GeBi2Te4 (#166), substitutional K impurity at the Bi site, on 1 of 8 sublattice sites / r²SCAN+rVV10 / lattice constant a: 4.311 angstrom / c: 41.98 angstrom / mean dopant-site bond length (CN = 6): 3.305 angstrom / per-atom volume change ΔV/V_0: -1.054 %